Crystal, Theory, "d(I_ads–Mo_surf), shortest [Å]", I–H bond distance in the adsorbate [Å]
HI on Mo(321), rev-vdW-DF2, 2.86, 1.73